{"formula": "CsRbTl2BrCl5", "sg": "Imm2", "xc": "PBEsol", "mean interatomic distance between rubidium and its 12 nearest neighbouring atoms [Å]": 3.958}